First-principles data

compound  space group  case  theory  result
AcNiGa  P4/nmm  H_i center  DFT (r2SCAN)  change of the cell's net moment with one H atom added 0.00 μB
TaSe  R-3m  -  r2SCAN+D4  shear modulus 24 GPa; Young's modulus 63 GPa
RaCd18Zn17Se35S  Cm  -  HSEsol  magnetic moment 0.0 μB/atom
Sc2GeN  P6_3/mmc  -  DFT (r2SCAN)  density 4.78 g/cm³; energy above competing phases 100 meV/atom; cohesive energy 5.62 eV/atom; states at Fermi level 0.27 per eV per atom
NaCr4Ru(CO)20(C2HNF2)3(CN)F2  P1  -  hybrid DFT (HSE06)  theoretical least direct gap 2.31 eV
MgTi8O6  P2/m  -  DFT (r2SCAN)  bulk modulus 165 GPa
AgInSi2As4  I-4  neutral V_Ag center  r2SCAN+rVV10  change of the net moment by a vacancy 0.00 μB
ordered Hg0.5Cd0.5Te  I-42d  -  r2SCAN+rVV10  magnetic moment 0.0 μB/atom